PET-OMat-S (machine-learned potential) run on NiPdCo3 (11-20) surface (space group R3m), 5.1 Å thick film finished: specific surface energy = 2.01 J/m^2
HSE06 run on CuMnZr2 (110) surface (space group P4/mmm), 9.0 Å thick film (remark: doubtful: it includes the strain energy of another functional's geometry) finished: specific surface energy = 2.02 J/m^2
r2SCAN run on MnYCsBr6 (11-20) surface (space group P312), 7.0 Å thick film finished: specific surface energy = 0.12 J/m^2
PBEsol run on Zn6Ca5Sr (100) surface (space group Cmmm), 7.8 Å thick film finished: specific surface energy = 0.77 J/m^2
PBEsol run on RhRaF6 (11-20) surface (space group R-3m), 7.6 Å thick film finished: specific surface energy = 0.21 J/m^2
SevenNet-l3i5+D3(BJ) (machine-learned potential) run on MgSi2O5 (001) surface (space group Cmcm), 19.2 Å thick film finished: specific surface energy = 1.07 J/m^2
HISS run on CuRu4Nb3 (100) surface (space group I4/mmm), 6.6 Å thick film (remark: doubtful: it includes the strain energy of another functional's geometry) finished: specific surface energy = 3.03 J/m^2
N12 run on ZnCu2IrSc4 (10-10) surface (space group R-3m), 6.6 Å thick film (remark: doubtful: it includes the strain energy of another functional's geometry) finished: specific surface energy = 1.69 J/m^2
PBEsol run on Ni5Pt (101) surface (space group P4/mmm), 12.5 Å thick film finished: specific surface energy = 2.40 J/m^2
PBEsol run on FeRuSrO6 (11-20) surface (space group P312), 5.0 Å thick film finished: specific surface energy = 0.74 J/m^2
r²SCAN+D3(BJ)-ATM+SOC run on AlCuGe (110) surface (space group F-43m), 8.1 Å thick film finished: specific surface energy = 1.19 J/m^2
r2SCAN run on Hg2Mg3Se5 (100) surface (space group I-4m2), 8.5 Å thick film finished: specific surface energy = 0.38 J/m^2
mBEEF run on TiNb2Mn3 (space group P4/mmm), (110) surface, 4.2 Å film (remark: doubtful: it includes the strain energy of another functional's geometry) finished: specific surface energy = 2.32 J/m^2
Stillinger-Weber (force field) run on ZnHgSe2 (100) surface (space group Pna2_1), 14.3 Å thick film finished: specific surface energy = 0.62 J/m^2
r2SCAN run on AgYS2 (001) surface (space group C2/m), 12.2 Å thick film finished: specific surface energy = 1.09 J/m^2
r2SCAN run on InPt2Ca2 (010) surface (space group C2/c), 5.6 Å thick film finished: specific surface energy = 0.93 J/m^2
PET-OMAD-S (machine-learned potential) run on Hf2Al (space group I4/mcm), (100) surface, 6.8 Å film finished: specific surface energy = 2.07 J/m^2
SCAN+rVV10 run on WAlLaO6 (11-20) surface (space group P312), 10.1 Å thick film (remark: doubtful: it includes the strain energy of another functional's geometry) finished: specific surface energy = 1.32 J/m^2
HSE03 run on SrRhZn (space group P4/nmm), (100) surface, 6.7 Å film (remark: doubtful: it includes the strain energy of another functional's geometry) finished: specific surface energy = 0.84 J/m^2
r²SCAN+SOC run on W4Nb (110) surface (space group C2/m), 4.2 Å thick film finished: specific surface energy = 3.58 J/m^2
vdW-DF2 run on SnZn2Au8 (100) surface (space group C2/m), 21.2 Å thick film (remark: doubtful: it includes the strain energy of another functional's geometry) finished: specific surface energy = 0.33 J/m^2
MACE-MPA-0 (machine-learned potential) run on Cu4Ti3Ge2 (10-10) surface (space group P-62m), 5.3 Å thick film finished: specific surface energy = 1.85 J/m^2
HSE06 run on Ba2CN2I2 (010) surface (space group C2/m), 4.7 Å thick film finished: specific surface energy = 0.20 J/m^2
HSE06 run on Nb2Co2In (space group P4/mbm), (100) surface, 14.0 Å film (remark: doubtful: it includes the strain energy of another functional's geometry) finished: specific surface energy = 2.27 J/m^2
AM05 run on AgIn3 (space group P-6m2), (11-20) surface, 6.5 Å film (remark: doubtful: it includes the strain energy of another functional's geometry) finished: specific surface energy = 0.50 J/m^2
PBEsol run on AlAg (001) surface (space group Fd-3m), 4.0 Å thick film finished: specific surface energy = 1.17 J/m^2
r²SCAN+SOC run on Ag2HgI4 (space group I-42m), (101) surface, 11.3 Å film (remark: doubtful: it includes the strain energy of another functional's geometry) finished: specific surface energy = 0.10 J/m^2
r2SCAN run on Tl2PdNaF6 (100) surface (space group I4/mmm), 5.9 Å thick film finished: specific surface energy = 0.35 J/m^2
PET-OMat-S (machine-learned potential) run on NiPd2RuGe2 (001) surface (space group P4_2/nmc), 19.1 Å thick film finished: specific surface energy = 1.08 J/m^2
r²SCAN+rVV10 run on Pd2ZrLa (110) surface (space group P4/mmm), 9.5 Å thick film (remark: doubtful: it includes the strain energy of another functional's geometry) finished: specific surface energy = 1.24 J/m^2
PBEsol run on GaCuAuSc (110) surface (space group F-43m), 11.2 Å thick film finished: specific surface energy = 1.34 J/m^2
HSE12s+SOC run on RhLaSi2 (001) surface (space group Cmcm), 4.2 Å thick film (remark: doubtful: it includes the strain energy of another functional's geometry) finished: specific surface energy = 1.43 J/m^2